Calculated properties

cubic SiC (F4̄3m, No. 216), Na interstitial at the Si-core Lomer dislocation, Burgers vector 1/2⟨110⟩, line along ⟨110⟩, glide plane (001), core structure: 5/7 ring, one defect per 12.3 Å of line by DFT (r2SCAN) (remark: the crystal between the cell's cores is strongly sheared) → nearest-neighbor distance of Na in bulk, q = +1 1.99 Å, q_Löwdin(Na), bulk, defect charge +1 0.80 e